First-principles data

| Crystal | Space group | Case | Functional | Remark | Result |
|---|---|---|---|---|---|
| TiSi2 | Fddd | vacancy-assisted K migration, substitutional on the Si site, paired with a Si vacancy, a < b < c setting, chemical potentials limited by the elemental phases or spontaneous vacancy formation, competing compounds neglected | PBEsol on r2SCAN geometries | the same calculation in r2SCAN missed its lab check; diffusion in real samples may be far faster | diffusion activation energy at the equilibrium vacancy concentration under Ti-rich conditions 2.21 eV; diffusion activation energy at the equilibrium vacancy concentration under Si-rich conditions 3.21 eV |
| hydroxylated monoclinic ZrO2(001), with 7.5 bridging OH per nm² | - | surface Zr atom (bonded to 6 O, and to N of the adsorbate; 1.0 Å below the adsorbate-free surface's top heavy atom) beside the adsorbed product of the step O-H* + O-Hf(C5H5)(NMe2)2* → (O)2Hf(C5H5)(NMe2)* + HNMe2 (earlier: HfCp(NMe2)3 binds at O-H and loses NMe2 as HNMe2), coverage 0.93 per nm² | PBEsol ΔSCF on r2SCAN+rVV10 geometries | its lab check passed, but had no case like this; its calibration, in a metal, may not carry over; the product may have lower forms; less sure for a transition metal in a compound | Zr 3d5/2 BE (vs. E_vac of the adsorbate-free surface, one-point calibration to experiment) 186.15 eV |
| porous organosilicate glass (SiCOH) with two methyl groups to three Si (modelled as Si27C18O45H54) | - | reaction Si-CH3 + HBr → Si-Br + CH4 of one molecule with one Si-CH3 bond, at one 1.84 Å bond picked for a low transition state, with the attacked Si bonded to 3 O and 1 C, and the leaving C to 3 H and 1 Si at angles of 111°, 111° and 111° to the bond | r2SCAN on r2SCAN+rVV10 geometries | the same calculation in r2SCAN+rVV10 missed its lab check on reaction energies; the glass is a bond-switching model | energy change on reaction (starting from the free gas and the empty glass, by-product lost to the gas phase, negative if energetically favoured) -1.02 eV |
| ruthenocene on a clean nickel (111) surface | - | 1.20 intact molecules per nm² | r2SCAN+rVV10 | partly dissociated, with a bond stretched by over 18%; at best metastable, as a reacted form is lower in r2SCAN+rVV10 | adsorbate net charge from Bader analysis -0.38 e; change in surface work function due to the adsorbate -1.67 eV; modulus of the adsorbate's Hirshfeld-projected spin magnetic moment 0.00 μ_B |
| 4H-SiC | - | pair made of an interstitial H atom and a substitutional vanadium impurity at the Si site, 4H polytype, charge -1, spin 1/2, on the hexagonal site of Si, about Cs symmetry, nucleus: H with 1 V at 1.66 Å and 2 Si at 1.86 to 1.91 Å, part of the defect, 1.66 Å from the atom with the most spin | DD-PBE0 on HSE06 geometries | a mean over unlike nuclei or directions | isotropic ¹H HFCC a_iso -27.1 MHz; ¹H dipolar hyperfine coupling T (A∥ = a_iso + 2T) 16.1 MHz; net unpaired spin inside the atomic Voronoi polyhedron 0.025 electrons |
| InAl3P4 | P-43m | Zn on Al's site, an ordered alloy | DFT-r2SCAN | - | Bader charge on Zn for defect charge state q = +1 0.66 e; Bader charge on Zn for defect charge state q = 0 0.67 e; Bader charge on Zn for defect charge state q = -1 0.68 e |
| intact Ga–O bond close to the Al2O3/In0.5Ga0.5As(110) interface | - | 0.0 Å into the amorphous Al2O3 from interface 1, the upper (110) face of In0.5Ga0.5As against Al2O3, total charge 0, reaction: Ga-O + H2 → Ga-H + H-O | DFT-HSE06 | one path at one site in one model; not checked against measurements | relative energy of the initial state (zero: separated neutral site and H2 gas molecule) 0.36 eV; apparent reaction barrier measured from the isolated neutral site and gaseous H2 0.96 eV; ΔE_FS vs. neutral site + H2(g) 0.60 eV |
| ordered Hf0.5Zr0.5O2 | Pc | substitutional Ag impurity at the Hf site (Ag(Hf)), total magnetic moment 0 μB for q = -1 and 1 μB for q = -2 | DD-r2SCAN | the host also self-traps holes; such values missed their lab check | vertical transition energy for radiative hole capture, initial charge state -2 1.00 eV; Franck-Condon photoionization energy for hole release from charge -1 3.19 eV |
| V_O+H complex in a-InMgO with In:Mg = 5:1 | - | mean over sites, E_F = E_c, versus ½O2 and ½H2 | HISS | a learned potential made the glass; not checked against measurements; only 6 of 12 sites gave a value; some of its traps are shallow in r2SCAN, and may ionise in a larger cell | defect formation energy E^f[X^q] for q = -1 4.88 eV |
| gas-phase reaction CoCp2 + Si(OCH3)(OSiH3)3 → Co(CH3O)Cp + Si(OSiH3)3(cyclo[CHCHCHCHCH]) | - | second reactant: a molecular model of a methoxy group; surface modeled: silica | ωB97X-D3(BJ) | another of the model's groups binds in the highest saddle, which may lie too low; spin-contaminated | transition-state entropy at 298 K and 1 bar (relative to the separated reactants, doublet path, step 1 of 2) -256.6 J/(mol K); zero-point contribution to the transition-state enthalpy (relative to the separated reactants, doublet path, step 1 of 2) 10.9 kJ/mol |
| [AsO3(C6H5O2)]²⁻(aq) | - | tetrahedral, singlet, ligand bound by 1 phenolic O, protonated at phenolic O; ligand, in any protonation state: catecholate | ωB97M-V/SMD//B3LYP-D4 with no outer waters | - | partial charge on As from IAO population analysis 2.06 e; q(catecholate), IAO -0.69 e; IAO atomic charge averaged over the oxo O atoms -1.12 e; IAO charge on the most positive H 0.375 e |
| pristine (0001) facet of β-phase Si3N4 | - | Si atom (in C6H14NSi; bonded to 2 H and N, and to N of the surface) of reacted SiH3(NiPr2) (split into C6H14NSi (on N and Si), H (on Si) and 2 × H (on N)), coverage = 0.67/nm2 | r2SCAN on r2SCAN+rVV10 geometries | the surface is metastable, as it has a lower form; other products may be lower | Bader charge on Si in the ground state 2.85 e; Si Bader charge (core-hole state, incl. hole charge) 2.35 e; Bader electron gain ΔN of the adsorbate in response to core ionization (overestimates the transferred charge) 0.38 |